Crystal  Case  Theory  Remark  Result
amorphous Al2O3 with 7.2 OH per nm²  reaction HfI4 → HfI3* + I*, 1.11 nm² cell, gas at 10 Pa  transition-state theory on r2SCAN+rVV10  this method missed its lab check on sticking probabilities; includes a surface proton's move; one patch of a glass that a learned potential made; other bonds change too; the product can fall back, so it assumes a further step that takes 1 s; the slab has a lower form  lg(r_net / s⁻¹) per site, competing pathways excluded, T = 150 °C -2.7; lg(r_net / s⁻¹) per site, competing pathways excluded, T = 250 °C -2.2; lg(r_net / s⁻¹) per site, competing pathways excluded, T = 350 °C -1.9; lg(r_net / s⁻¹) per site, competing pathways excluded, T = 450 °C -1.7
bare Ru(0001)  reaction TiCl4 → TiCl3* + Cl* at a full inhibitor layer of butanethiol (bound by BuSH → C4H9S* + ½ H2; 5.7 per nm²), less one molecule per cell,, 1.57 nm² cell, gas at 10 Pa  transition-state theory on rev-vdW-DF2//r2SCAN+rVV10  not checked against measurements; each molecule is taken to wait as the bound ion; from a constrained structure, not a true saddle; the adsorbed precursor is ionized, so this holds only at about one per cell; the inhibitors move aside, over an unknown barrier; the product can fall back, so it assumes a further step that takes 1 s; the top may be a constrained point on the way into the layer; with estimated vibrations  lg(r_net / s⁻¹) per site, competing pathways excluded, T = 150 °C -5.3; lg(r_net / s⁻¹) per site, competing pathways excluded, T = 250 °C -6.7; lg(r_net / s⁻¹) per site, competing pathways excluded, T = 350 °C -7.6
bare W(110)  reaction Hf(OtBu)4 → C16H35HfO4* + H* (by C-H scission; Hf(OtBu)4 = tetrakis(tert-butoxo)hafnium) at a full inhibitor layer of 3-hexyne (bound by hexyne → C6H9* + ½ H2; 3.4 per nm²), less one molecule per cell,, 1.48 nm² cell, gas at 10 Pa  transition-state theory on rev-vdW-DF2//r2SCAN+rVV10  not checked against measurements; an unconfirmed saddle; assumes that the H is carried off; its electronic state is in doubt; with estimated vibrations  lg(r_net / s⁻¹) per site, competing pathways excluded, T = 150 °C -8.6; lg(r_net / s⁻¹) per site, competing pathways excluded, T = 250 °C -8.4; lg(r_net / s⁻¹) per site, competing pathways excluded, T = 350 °C -8.2
a-SiO2 (4.1 OH/nm²)  reaction O-H* + Ru(EtCp)2 → O-Ru(EtCp)* + EtCpH (Ru(EtCp)2 = bis(ethylcyclopentadienyl)ruthenium) at a full inhibitor layer of CF3COOH (bound by CF3COOH + OH* → C2O2F3* + H2O; 3.4 per nm²), less one molecule per cell,, A = 1.45 nm², P = 10 Pa  transition-state theory on ωB97M-V//r2SCAN+rVV10  not checked against measurements; an unconfirmed saddle; one patch of a glass that a learned potential made; the separated products may be too high; the slab has a lower form; with estimated vibrations  lg(r_net / s⁻¹) per site, competing pathways excluded, T = 150 °C -27.1; lg(r_net / s⁻¹) per site, competing pathways excluded, T = 250 °C -22.6; lg(r_net / s⁻¹) per site, competing pathways excluded, T = 350 °C -19.5
H/Si(110) (1 H on each first-layer Si)  reaction Si-H* + BCl3 → Si-BCl2* + HCl, A = 1.25 nm², P = 10 Pa  transition-state theory on optB88-vdW//r2SCAN+rVV10  r2SCAN+rVV10 missed its lab check on sticking probabilities; with estimated vibrations  lg(r_net / s⁻¹) per site, competing pathways excluded, T = 150 °C -18.5; lg(r_net / s⁻¹) per site, competing pathways excluded, T = 250 °C -14.9; lg(r_net / s⁻¹) per site, competing pathways excluded, T = 350 °C -12.4; lg(r_net / s⁻¹) per site, competing pathways excluded, T = 450 °C -10.7
a-HfO2 (6.7 OH/nm²)  reaction O-H* + HfI4 → O-HfI3* + HI at a full inhibitor layer of aniline (bound by aniline + OH* → C6H6N* + H2O; 4.2 per nm²), A = 1.19 nm², P = 10 Pa  transition-state theory on optB88-vdW//r2SCAN+rVV10  not checked against measurements; a higher saddle may lie on the way; one patch of a glass that a learned potential made; other bonds change too; with estimated vibrations  lg(r_net / s⁻¹) per site, competing pathways excluded, T = 150 °C -26.5; lg(r_net / s⁻¹) per site, competing pathways excluded, T = 250 °C -21.8; lg(r_net / s⁻¹) per site, competing pathways excluded, T = 350 °C -18.6
amorphous Si3N4 with 4.3 NH2 and 4.3 NH per nm²  reaction [C2H2N3]* + Mo(CO)6 → [C2H2N3]Mo(CO)5* + CO at a full inhibitor layer of 1,2,4-triazole (bound by triazole + NH2* → C2H2N3* + NH3; 3.4 per nm²), less one molecule per cell,, 1.16 nm² cell, gas at 10 Pa  transition-state theory on optB88-vdW//r2SCAN+rVV10  not checked against measurements; its edge-sharing tetrahedra may be unusually reactive; one patch of a glass that a learned potential made; the slab has a lower form; with estimated vibrations  lg(r_net / s⁻¹) per site, competing pathways excluded, T = 150 °C -5.9; lg(r_net / s⁻¹) per site, competing pathways excluded, T = 250 °C -4.7; lg(r_net / s⁻¹) per site, competing pathways excluded, T = 350 °C -3.9
hydroxylated (-111) surface of monoclinic ZrO2, with 4.5 bridging OH groups per nm²  reaction C2H3O2* + H2O → AcOH + OH* at a full inhibitor layer of acetic acid (bound by AcOH + OH* → C2H3O2* + H2O; 4.5 per nm²), A = 1.33 nm², P = 10 Pa  transition-state theory on rev-vdW-DF2//r2SCAN+rVV10  r2SCAN+rVV10 missed its lab check on layers' densities and losses; a higher saddle may lie on the way; the loss may only thin the layer; the saddle may be that of another motion  lg(r_net / s⁻¹) per site, competing pathways excluded, T = 150 °C -5.3; lg(r_net / s⁻¹) per site, competing pathways excluded, T = 250 °C -3.0; lg(r_net / s⁻¹) per site, competing pathways excluded, T = 350 °C -2.1; lg(r_net / s⁻¹) per site, competing pathways excluded, T = 450 °C -1.7
clean TiN(100)  reaction [C2H5O]* + HfCl4 → Cl* + [C2H5O]HfCl3 at a full inhibitor layer of ethanol (bound by EtOH → C2H5O* + ½ H2; 6.7 per nm²), A = 1.78 nm², P = 10 Pa  transition-state theory on rev-vdW-DF2//r2SCAN+rVV10  not checked against measurements; from a constrained structure, not a true saddle; in the adsorbed product the ligand only bridges to the surface; the constraint may raise the top; with estimated vibrations  lg(r_net / s⁻¹) per site, competing pathways excluded, T = 150 °C -20.0; lg(r_net / s⁻¹) per site, competing pathways excluded, T = 250 °C -16.1; lg(r_net / s⁻¹) per site, competing pathways excluded, T = 350 °C -13.5